Simulation summary

Within HSE, a C interstitial (C_i) in α-Al2O3 (minimum-energy configuration at every charge state) (remark: not checked against measurements) is found to have a P_min (q = 0), lowest principal value of the elastic dipole tensor Pij (P > 0 for expansion) of 13.5 eV, an intermediate principal elastic dipole component, charge 0 (sign convention: positive = expansive) of 15.5 eV and a maximum eigenvalue of the elastic dipole tensor Pij for q = 0 (positive = expansive) of 28.2 eV.

Within HSE, substitutional Nb on the Hf site paired with a N interstitial (Nb_Hf–N_i) in monoclinic HfO2 (minimum-energy configuration at every charge state) (remark: the pair may not be bound; the supercell may bias an open shell's anisotropy; not checked against measurements) is found to have a lowest of the three principal elastic dipole components, charge +3, Fermi level pinned to the VBM (positive = lattice dilation) of -3.0 eV, an elastic dipole P_mid (intermediate eigenvalue, positive for outward expansion of the crystal), charge +3, EF = VBM of 6.0 eV and a P1 in the +3 charge state for EF = Ev (elastic dipole principal values ordered P1 ≥ P2 ≥ P3, positive for dilatation of the crystal) of 8.7 eV.

A Si-on-C antisite paired with substitutional vanadium on the Si site in 4H-SiC (minimum-energy configuration at every charge state) was studied in DD-r²SCAN (remark: not checked against measurements), where its P_min (q = 0), lowest principal value of the elastic dipole tensor Pij (P > 0 for expansion) equals 14.0 eV, its intermediate principal elastic dipole component, charge 0 (sign convention: positive = expansive) equals 29.8 eV and its maximum eigenvalue of the elastic dipole tensor Pij for q = 0 (positive = expansive) equals 30.1 eV.

Within HSE, substitutional S on the O site paired with a H interstitial (S_O–H_i) in α-quartz SiO2 (minimum-energy configuration at every charge state) (remark: not checked against measurements) is found to have a lowest of the three principal elastic dipole components, charge +1, Fermi level pinned to the VBM (positive = lattice dilation) of 0.6 eV, an elastic dipole P_mid (intermediate eigenvalue, positive for outward expansion of the crystal), charge +1, EF = VBM of 2.1 eV and a P1 in the +1 charge state for EF = Ev (elastic dipole principal values ordered P1 ≥ P2 ≥ P3, positive for dilatation of the crystal) of 8.1 eV.

Within r²SCAN, a substitutional Ga atom paired with a Ni interstitial (Ga_Si–Ni_i) in Si (minimum-energy configuration at every charge state) is found to have a P_min (q = 0), lowest principal value of the elastic dipole tensor Pij (P > 0 for expansion) of 1.1 eV, an intermediate principal elastic dipole component, charge 0 (sign convention: positive = expansive) of 5.7 eV and a maximum eigenvalue of the elastic dipole tensor Pij for q = 0 (positive = expansive) of 9.2 eV.

Substitutional Sc on the Si site (ScSi) in sinoite (Si2N2O) (minimum-energy configuration at every charge state) was studied in DD-r²SCAN (remark: the supercell may bias an open shell's anisotropy; not checked against measurements), where its lowest of the three principal elastic dipole components, charge +1, Fermi level pinned to the VBM (positive = lattice dilation) equals 0.9 eV, its elastic dipole P_mid (intermediate eigenvalue, positive for outward expansion of the crystal), charge +1, EF = VBM equals 13.0 eV and its P1 in the +1 charge state for EF = Ev (elastic dipole principal values ordered P1 ≥ P2 ≥ P3, positive for dilatation of the crystal) equals 14.1 eV.

Within HSE, substitutional C on the O site paired with substitutional Ge on the Ga site (CO–GeGa) in beta-Ga2O3 (space group C2/m) (minimum-energy configuration at every charge state) (remark: the supercell may bias an open shell's anisotropy; not checked against measurements) is found to have a P_min (q = 0), lowest principal value of the elastic dipole tensor Pij (P > 0 for expansion) of 0.0 eV, an intermediate principal elastic dipole component, charge 0 (sign convention: positive = expansive) of 4.2 eV and a maximum eigenvalue of the elastic dipole tensor Pij for q = 0 (positive = expansive) of 7.6 eV.

Within r²SCAN, O on As's site next to Si on As's site in zinc-blende GaAs (space group F-43m) (in its lowest form at each charge) is found to have a P_min (q = 0), lowest principal value of the elastic dipole tensor Pij (P > 0 for expansion) of -10.6 eV, an intermediate principal elastic dipole component, charge 0 (sign convention: positive = expansive) of -10.6 eV and a maximum eigenvalue of the elastic dipole tensor Pij for q = 0 (positive = expansive) of -0.6 eV.